Calculations on SrCaIrPtSn4 [Amm2] with r2SCAN+SOC (remark: doubtful: it includes the strain energy of another functional's geometry) yield a Sr2IrPtSn4–Ca2IrPtSn4 mixing energy (Amm2 endmembers as reference) of 4.396 meV/atom.